With AMSET (on r²SCAN's bands), we obtain for BiCdO3 in R3 (wavelength: 430, thickness: 400, diameter: 20, bias: 0.8, gap: HSE06, bands: semilocal) a mobility of electrons in the photodiode of 29.3 cm²/(V s) and a mobility of holes in the photodiode of 7.2 cm²/(V s).

With HSE06, we obtain for cubic nitrosyl hexafluorophosphate in Pa-3, no. 205 a calculated least direct gap of 4.70 eV.

Calculations on the (310) surface of PrRu4B4 in P42/n with r²SCAN yield a work function of 4.2 eV.

Calculations on trigonal Cd4MgBaP4 in P-3m1, no. 164 with HSE06 yield a calculated band gap of 1.1 eV.

Calculations on monoclinic HfCu2Se3 in C2/m, no. 12 with HSE06 yield a calculated least direct gap of 1.44 eV.

With r²SCAN, we obtain for trigonal Ga3NiLi2 in P-3m1, no. 164 an energy of formation of -0.3 eV/atom.

Calculations on tetragonal Nb3Si in I-4, no. 82 with r²SCAN, intrinsic part, bands filled at 300 K yield a spin Hall conductivity in r2SCAN with the spin along its own flow of 118 ħ/e S/cm and a spin Hall conductivity in r2SCAN of -235 ħ/e S/cm.

Calculations on B20 CoSi in P213 with r²SCAN yield an energy of formation of -0.5 eV/atom. Experiment gives it a formation enthalpy of -100.3 kJ/mol.